Relaxed structures from a DFT study of CO adsorbed on Ru(0001) precovered with 11.8 F per nm²

They can include metastable forms and reference structures, such as a clean host or a free molecule. Learned potentials proposed many of the starting structures, and made any amorphous part.

A slab (CF12ORu64), relaxed in rev-vdW-DF2 with the first 32 atoms held:
78
Lattice="10.8425 0 0 -5.4212 9.3898 0 0 0 22.5" pbc="T T F"
Ru 0 1.565 6
Ru 2.711 1.565 6
Ru 5.421 1.565 6
Ru 8.132 1.565 6
Ru -1.355 3.912 6
Ru 1.355 3.912 6
Ru 4.066 3.912 6
Ru 6.777 3.912 6
Ru -2.711 6.26 6
Ru 0 6.26 6
Ru 2.711 6.26 6
Ru 5.421 6.26 6
Ru -4.066 8.607 6
Ru -1.355 8.607 6
Ru 1.355 8.607 6
Ru 4.066 8.607 6
Ru 1.355 0.783 8.138
Ru 4.066 0.783 8.138
Ru 6.777 0.783 8.138
Ru 9.487 0.783 8.138
Ru 0 3.13 8.138
Ru 2.711 3.13 8.138
Ru 5.421 3.13 8.138
Ru 8.132 3.13 8.138
Ru -1.355 5.477 8.138
Ru 1.355 5.477 8.138
Ru 4.066 5.477 8.138
Ru 6.777 5.477 8.138
Ru -2.711 7.825 8.138
Ru 0 7.825 8.138
Ru 2.711 7.825 8.138
Ru 5.421 7.825 8.138
Ru 0.017 1.565 10.258
Ru 2.709 1.57 10.32
Ru 5.422 1.554 10.264
Ru 8.127 1.568 10.262
Ru -1.361 3.907 10.273
Ru 1.35 3.911 10.267
Ru 4.058 3.917 10.264
Ru 6.786 3.917 10.264
Ru -2.712 6.253 10.261
Ru 0 6.26 10.312
Ru 2.71 6.265 10.267
Ru 5.416 6.259 10.32
Ru -4.076 8.613 10.261
Ru -1.35 8.612 10.261
Ru 1.358 8.615 10.273
Ru 4.074 8.592 10.257
Ru 6.801 0.837 12.316
Ru 9.493 0.779 12.317
Ru -0.016 3.116 12.328
Ru 5.392 3.147 12.302
Ru 8.097 3.081 12.315
Ru 2.689 3.219 12.332
Ru -1.445 5.433 12.335
Ru 1.435 5.431 12.336
Ru 3.977 5.452 12.332
Ru -2.685 7.81 12.3
Ru 2.715 7.846 12.329
Ru -0.007 7.925 12.334
Ru 1.298 0.706 12.367
Ru 4.152 0.723 12.351
Ru 6.872 5.432 12.352
Ru 5.458 7.913 12.366
F 0.057 6.228 13.736
F 2.747 1.612 13.753
F 5.399 6.207 13.752
F 7.296 2.052 14.018
F 2.652 4.73 13.969
F -2.712 4.897 13.99
F -0.167 9.296 13.988
F -4.726 8.99 14.069
F 0.062 3.236 14.238
F 5.066 3.338 14.177
F -2.476 7.694 14.188
F 2.65 7.718 14.238
C 9.408 0.828 14.3
O 9.386 0.842 15.436

A slab (CF12ORu64), relaxed in rev-vdW-DF2 with the first 32 atoms held:
78
Lattice="10.8425 0 0 -5.4212 9.3898 0 0 0 22.5" pbc="T T F"
Ru 0 1.565 6
Ru 2.711 1.565 6
Ru 5.421 1.565 6
Ru 8.132 1.565 6
Ru -1.355 3.912 6
Ru 1.355 3.912 6
Ru 4.066 3.912 6
Ru 6.777 3.912 6
Ru -2.711 6.26 6
Ru 0 6.26 6
Ru 2.711 6.26 6
Ru 5.421 6.26 6
Ru -4.066 8.607 6
Ru -1.355 8.607 6
Ru 1.355 8.607 6
Ru 4.066 8.607 6
Ru 1.355 0.783 8.138
Ru 4.066 0.783 8.138
Ru 6.777 0.783 8.138
Ru 9.487 0.783 8.138
Ru 0 3.13 8.138
Ru 2.711 3.13 8.138
Ru 5.421 3.13 8.138
Ru 8.132 3.13 8.138
Ru -1.355 5.477 8.138
Ru 1.355 5.477 8.138
Ru 4.066 5.477 8.138
Ru 6.777 5.477 8.138
Ru -2.711 7.825 8.138
Ru 0 7.825 8.138
Ru 2.711 7.825 8.138
Ru 5.421 7.825 8.138
Ru 0.001 1.562 10.275
Ru 2.712 1.565 10.278
Ru 5.424 1.566 10.291
Ru 8.137 1.563 10.28
Ru -1.353 3.912 10.28
Ru 1.354 3.913 10.274
Ru 4.068 3.918 10.299
Ru 6.779 3.913 10.275
Ru -2.71 6.261 10.272
Ru 0.002 6.255 10.277
Ru 2.721 6.261 10.27
Ru 5.419 6.251 10.259
Ru -4.06 8.608 10.278
Ru -1.354 8.606 10.282
Ru 1.362 8.602 10.299
Ru 4.06 8.605 10.26
Ru 1.351 0.777 12.32
Ru 4.058 0.78 12.343
Ru 6.785 0.783 12.334
Ru 9.489 0.767 12.332
Ru 0.062 3.091 12.336
Ru 2.692 3.125 12.326
Ru 5.44 3.135 12.341
Ru 8.079 3.102 12.326
Ru -1.36 5.537 12.326
Ru 1.363 5.48 12.328
Ru 4.071 5.478 12.347
Ru 6.769 5.482 12.327
Ru -2.713 7.816 12.33
Ru -0.008 7.817 12.324
Ru 2.715 7.827 12.346
Ru 5.416 7.82 12.352
F -1.339 3.897 13.795
F 6.878 2.427 13.943
F 4.062 2.494 13.911
F -1.389 6.916 13.943
F -2.847 9.319 13.944
F 0.113 9.322 13.915
F 1.242 2.417 13.953
F 9.477 0.944 14.229
F 4.049 5.317 14.235
F 1.219 5.405 14.213
F 6.916 5.383 14.225
F 2.563 7.894 14.234
C 5.434 7.826 14.317
O 5.467 7.844 15.453

A slab (CF12ORu64), relaxed in rev-vdW-DF2 with the first 32 atoms held:
78
Lattice="10.8425 0 0 -5.4212 9.3898 0 0 0 22.5" pbc="T T F"
Ru 0 1.565 6
Ru 2.711 1.565 6
Ru 5.421 1.565 6
Ru 8.132 1.565 6
Ru -1.355 3.912 6
Ru 1.355 3.912 6
Ru 4.066 3.912 6
Ru 6.777 3.912 6
Ru -2.711 6.26 6
Ru 0 6.26 6
Ru 2.711 6.26 6
Ru 5.421 6.26 6
Ru -4.066 8.607 6
Ru -1.355 8.607 6
Ru 1.355 8.607 6
Ru 4.066 8.607 6
Ru 1.355 0.783 8.138
Ru 4.066 0.783 8.138
Ru 6.777 0.783 8.138
Ru 9.487 0.783 8.138
Ru 0 3.13 8.138
Ru 2.711 3.13 8.138
Ru 5.421 3.13 8.138
Ru 8.132 3.13 8.138
Ru -1.355 5.477 8.138
Ru 1.355 5.477 8.138
Ru 4.066 5.477 8.138
Ru 6.777 5.477 8.138
Ru -2.711 7.825 8.138
Ru 0 7.825 8.138
Ru 2.711 7.825 8.138
Ru 5.421 7.825 8.138
Ru 0.01 1.563 10.261
Ru 2.703 1.562 10.323
Ru 5.425 1.569 10.252
Ru 8.13 1.574 10.257
Ru -1.359 3.911 10.274
Ru 1.352 3.908 10.271
Ru 4.061 3.909 10.263
Ru 6.784 3.921 10.269
Ru -2.713 6.247 10.267
Ru -0.004 6.253 10.313
Ru 2.708 6.258 10.263
Ru 5.415 6.254 10.324
Ru -4.081 8.61 10.264
Ru -1.349 8.609 10.252
Ru 1.366 8.611 10.252
Ru 4.077 8.592 10.253
Ru 4.159 0.745 12.319
Ru 6.748 0.773 12.282
Ru 9.453 0.777 12.323
Ru -0.02 3.109 12.334
Ru 5.417 3.128 12.31
Ru 8.105 3.08 12.322
Ru 2.7 3.21 12.334
Ru 1.424 5.432 12.336
Ru 3.965 5.423 12.331
Ru 2.711 7.828 12.312
Ru -2.669 7.855 12.291
Ru 0.012 7.899 12.308
Ru 1.271 0.701 12.378
Ru -1.461 5.454 12.383
Ru 6.883 5.45 12.378
Ru 5.451 7.923 12.373
F 2.707 1.607 13.745
F 5.351 6.205 13.735
F 0.051 6.201 13.763
F 5.565 0.089 13.946
F 2.702 4.693 13.972
F -2.72 5.426 14.044
F -4.787 8.995 14.078
F 7.964 2.939 14.22
F 5.24 3.149 14.204
F 0.111 3.188 14.236
F 2.632 7.656 14.22
F -2.369 8.014 14.168
C 9.238 0.776 14.29
O 9.152 0.734 15.422

A slab (CF12ORu64), relaxed in rev-vdW-DF2 with the first 32 atoms held:
78
Lattice="10.8425 0 0 -5.4212 9.3898 0 0 0 22.5" pbc="T T F"
Ru 0 1.565 6
Ru 2.711 1.565 6
Ru 5.421 1.565 6
Ru 8.132 1.565 6
Ru -1.355 3.912 6
Ru 1.355 3.912 6
Ru 4.066 3.912 6
Ru 6.777 3.912 6
Ru -2.711 6.26 6
Ru 0 6.26 6
Ru 2.711 6.26 6
Ru 5.421 6.26 6
Ru -4.066 8.607 6
Ru -1.355 8.607 6
Ru 1.355 8.607 6
Ru 4.066 8.607 6
Ru 1.355 0.783 8.138
Ru 4.066 0.783 8.138
Ru 6.777 0.783 8.138
Ru 9.487 0.783 8.138
Ru 0 3.13 8.138
Ru 2.711 3.13 8.138
Ru 5.421 3.13 8.138
Ru 8.132 3.13 8.138
Ru -1.355 5.477 8.138
Ru 1.355 5.477 8.138
Ru 4.066 5.477 8.138
Ru 6.777 5.477 8.138
Ru -2.711 7.825 8.138
Ru 0 7.825 8.138
Ru 2.711 7.825 8.138
Ru 5.421 7.825 8.138
Ru -0.002 1.558 10.284
Ru 2.703 1.56 10.284
Ru 5.428 1.561 10.292
Ru 8.137 1.563 10.283
Ru -1.351 3.914 10.284
Ru 1.344 3.919 10.277
Ru 4.068 3.922 10.289
Ru 6.786 3.918 10.282
Ru -2.711 6.257 10.297
Ru -0.002 6.259 10.283
Ru 2.715 6.262 10.288
Ru 5.427 6.25 10.26
Ru -4.053 8.605 10.263
Ru -1.354 8.594 10.28
Ru 1.361 8.601 10.284
Ru 4.06 8.609 10.26
Ru 1.354 0.783 12.348
Ru 4.047 0.786 12.311
Ru 6.771 0.766 12.347
Ru 9.473 0.778 12.332
Ru 0.023 3.107 12.346
Ru 2.713 3.131 12.299
Ru 5.418 3.121 12.322
Ru 8.115 3.115 12.335
Ru -1.332 5.466 12.327
Ru 1.372 5.465 12.342
Ru 2.717 7.826 12.335
Ru -2.73 7.863 12.342
Ru 4.094 5.476 12.361
Ru 6.714 5.477 12.358
Ru 5.424 7.832 12.354
Ru 0.004 7.858 12.354
F 6.916 2.284 13.925
F 4.055 2.365 13.912
F 0.018 4.676 13.921
F 8.111 4.702 13.889
F 2.711 4.968 13.938
F -1.34 7.058 13.897
F 1.052 2.161 13.963
F 5.431 5.073 14.016
F 0.3 9.215 13.966
F -2.871 9.269 13.972
F 9.412 0.943 14.232
F 2.602 7.745 14.235
C 5.431 7.883 14.308
O 5.462 7.901 15.447

A slab (CF12ORu64), relaxed in rev-vdW-DF2 with the first 32 atoms held:
78
Lattice="10.8425 0 0 -5.4212 9.3898 0 0 0 22.5" pbc="T T F"
Ru 0 1.565 6
Ru 2.711 1.565 6
Ru 5.421 1.565 6
Ru 8.132 1.565 6
Ru -1.355 3.912 6
Ru 1.355 3.912 6
Ru 4.066 3.912 6
Ru 6.777 3.912 6
Ru -2.711 6.26 6
Ru 0 6.26 6
Ru 2.711 6.26 6
Ru 5.421 6.26 6
Ru -4.066 8.607 6
Ru -1.355 8.607 6
Ru 1.355 8.607 6
Ru 4.066 8.607 6
Ru 1.355 0.783 8.138
Ru 4.066 0.783 8.138
Ru 6.777 0.783 8.138
Ru 9.487 0.783 8.138
Ru 0 3.13 8.138
Ru 2.711 3.13 8.138
Ru 5.421 3.13 8.138
Ru 8.132 3.13 8.138
Ru -1.355 5.477 8.138
Ru 1.355 5.477 8.138
Ru 4.066 5.477 8.138
Ru 6.777 5.477 8.138
Ru -2.711 7.825 8.138
Ru 0 7.825 8.138
Ru 2.711 7.825 8.138
Ru 5.421 7.825 8.138
Ru 0.001 1.552 10.262
Ru 2.714 1.563 10.265
Ru 5.431 1.565 10.271
Ru 8.132 1.572 10.32
Ru -1.36 3.915 10.259
Ru 1.367 3.918 10.262
Ru 4.077 3.914 10.265
Ru 6.761 3.911 10.263
Ru -2.717 6.274 10.263
Ru -0.006 6.257 10.32
Ru 2.713 6.264 10.264
Ru 5.422 6.26 10.29
Ru -4.061 8.597 10.265
Ru -1.35 8.599 10.271
Ru 1.347 8.612 10.274
Ru 4.064 8.603 10.264
Ru 1.377 0.828 12.305
Ru 4.059 0.787 12.309
Ru -0.031 3.148 12.299
Ru 2.683 3.088 12.305
Ru 5.402 3.122 12.333
Ru 8.113 3.233 12.324
Ru -1.454 5.442 12.324
Ru -2.713 7.846 12.333
Ru 2.732 7.813 12.312
Ru 6.703 0.705 12.381
Ru 9.57 0.722 12.351
Ru 1.449 5.436 12.351
Ru 3.993 5.444 12.363
Ru 6.818 5.454 12.356
Ru 0.03 7.928 12.381
Ru 5.415 7.904 12.362
F 8.119 1.615 13.739
F -0.05 6.247 13.739
C 5.45 6.244 13.737
F 1.821 2.08 13.962
F 8.043 4.745 13.962
F 2.711 4.972 14
F 0.643 9.019 14.04
F 5.186 9.253 13.999
F 3.945 0.854 14.186
F 5.495 3.138 14.23
F -0.409 3.368 14.164
F -2.679 7.759 14.23
F 2.845 7.751 14.204
O 5.427 6.26 14.911
